Computed values

Calculations on an O atom (bonded to 1 In, 1 Ga and 2 Zn; 3.06 Å from the defect) at an O vacancy holding two H (charge +2; as one H on metal and a hydroxyl; the missing O was bonded to 1 In, 1 Ga and 1 Zn; nearest metals Ga at 1.8 Å, In at 2.4 Å, Zn at 2.5 Å, Zn at 3.0 Å and Ga at 3.6 Å) in amorphous InGaZnO4 with HSE06 on r2SCAN geometries (remark: such values missed their lab check; a learned potential made the glass) yield a C_Q(¹⁷O) of -3.66 MHz. Calculations on an O atom (bonded to 2 In and 2 Zn at 1.93 to 2.22 Å) in a-InGaZnO (In:Ga:Zn = 3:1:2) (defect-free, quenched sample 2) with r²SCAN (remark: such values missed their lab check; a learned potential made the glass) yield a C_Q(¹⁷O) of 3.45 MHz and an asymmetry parameter η of the electric field gradient tensor of 0.31.